First-principles data

Ni<sub>3</sub>Ag<sub>3</sub>Sn<sub>2</sub> in Pm
functional: LDA
near-Fermi-level density of states (DOS, window half-width ≈ 0.2 eV): 0.514 states/eV per atom

CrW<sub>2</sub>NbC<sub>4</sub> in Pmm2
functional: PBE
near-Fermi-level density of states (DOS, window half-width ≈ 0.2 eV): 0.387 states/eV per atom

PtNiSi<sub>2</sub> in Pmn2<sub>1</sub>, (100) biaxial strain, ε<sub>∥</sub> = +1.6%, ε<sub>⊥</sub> = 0
functional: PBE
near-Fermi-level density of states (DOS, window half-width ≈ 0.2 eV): 0.317 states/eV per atom
strain energy per atom: 7.982 meV per atom
average in-plane stress (tensile positive): 5.374 GPa

PtCo<sub>2</sub>Ni in P4/mmm, with the lattice vectors of FeCo<sub>2</sub>Ni
functional: PBE
near-Fermi-level density of states (DOS, window half-width ≈ 0.2 eV): 0.976 states/eV per atom
mean magnitude of the group velocity on the Fermi surface: 3.512 10⁵ m/s
spin polarization ratio near the Fermi energy: -55.59 %
highest spin magnetic moment among all atomic sites: 1.708 Bohr magnetons
direction-averaged Drude plasma frequency: 6.885 eV
Drude plasma frequency for light polarized in the basal plane: 6.823 eV

TaGe<sub>2</sub>Sb in R3m
functional: PBE+SOC
near-Fermi-level density of states (DOS, window half-width ≈ 0.2 eV): 0.511 states/eV per atom
mean magnitude of the group velocity on the Fermi surface: 3.594 10⁵ m/s

δ-VN
functional: r²SCAN
near-Fermi-level density of states (DOS, window half-width ≈ 0.2 eV): 0.810 states/eV per atom
mean magnitude of the group velocity on the Fermi surface: 4.436 10⁵ m/s

ZrPtGe<sub>2</sub> in Pmn2<sub>1</sub>, +3.6% (010) biaxial strain
functional: PBEsol
near-Fermi-level density of states (DOS, window half-width ≈ 0.2 eV): 0.412 states/eV per atom
strain energy per atom: 25.61 meV per atom
average in-plane stress (tensile positive): 6.468 GPa

WSn2S3Se3 in P3m1
functional: rev-vdW-DF2
near-Fermi-level density of states (DOS, window half-width ≈ 0.2 eV): 0.212 states/eV per atom